{"compound": "monoclinic ZrO2", "space_group": "P21/c", "system": "F on O's site next to interstitial F, charge +1, spin 1/2, on the O site with 3 Zr at a mean 2.09 Å, about C1 symmetry, nucleus: Zr with 6 O at 2.05 to 2.29 Å and 2 F at 2.25 to 2.30 Å, 2.29 Å from the atom with the most spin", "method": "DD-PBE0 on HSE06 geometries", "quadrupole coupling eQVzz/h of ⁹¹Zr [MHz]": 33.4, "net spin on the atom (in its Voronoi cell) [electrons]": -0.008}